- CH3CH2NHCH3 adsorbed on the Ni(111) surface: RPBE//rev-vdW-DF2 (remark: the same calculation in rev-vdW-DF2 missed its lab check) ΔE_ads (negative for stable adsorption) -0.14 eV, formation energy referenced to gas-phase CH4, NH3 and H2 2.76 eV
- a-InGaZnO (In:Ga:Zn = 2:1:3), In atom (neighbours O at 2.07, 2.09 and 2.12 Å; nearest metal In at 3.22 Å; 1.4 Å from the defect) with the most spin in its sphere at an O vacancy (charge +1; the missing O was bonded to 1 In and 2 Zn; nearest metals In at 1.4 Å, Zn at 2.5 Å, Zn at 2.8 Å, In at 3.0 Å and Zn at 3.2 Å): HSE06 on r2SCAN geometries (remark: not checked against measurements; a learned potential made the glass; this method's Ga and In couplings were 30 to 70% too small in two measured radicals; the isotropic part lacks core polarization; this form is never the stable one in HSE06) ¹¹⁵In isotropic hyperfine coupling constant 4217 MHz, smallest-magnitude principal value of the ¹¹⁵In hyperfine tensor 4118 MHz, ¹¹⁵In hyperfine interaction along the principal axis of second-strongest coupling 4120 MHz, ¹¹⁵In HFCC (largest-magnitude principal component) 4413 MHz
- GaSb in F-43m, Zr on Ga's site at the intrinsic stacking fault on (111), charge +1: HSE06 on r2SCAN geometries (remark: not checked against measurements) dopant segregation energy at the site closest to the fault plane, taken from the side of the polar fault with the lower dopant energy, negative values meaning segregation is favored -0.147 eV
- clean tungsten (110) surface, reaction [C5H7O2]* + HfCp(OMe)3 → OMe* + [C5H7O2]Hf(C5H5)(OMe)2* (HfCp(OMe)3 = (cyclopentadienyl)trimethoxohafnium) at a full inhibitor layer of acetylacetone (enol) (bound by Hacac → C5H7O2* + ½ H2; 2.7 per nm²), 1.48 nm² supercell: r2SCAN+rVV10 (remark: not checked against measurements) ETS relative to the separated reactants 1.57 eV, activation barrier from the adsorbed state 2.23 eV, reaction energy to the adsorbed products, relative to the separated reactants 0.59 eV